{"compound": "F/Si0.5Ge0.5(100)-(2×1) at a coverage of one F on each dimer atom", "system": "etch step (*Ge)(*Si)SiF2 + H(g) → (*Ge)SiHF2 + *Si• (H• breaking the Si-Si back bond; once the site has reacted with 1 F2), at a site with one Si that starts bonded to F at 1.59, F at 1.59, Si at 2.34 and Ge at 2.38 Å, whose 2.34 Å bond breaks, 1.22 nm² cell", "method": "r2SCAN+rVV10", "remark": "one random arrangement of the alloy", "length of the new Si-H bond in the product [Å]": 1.46}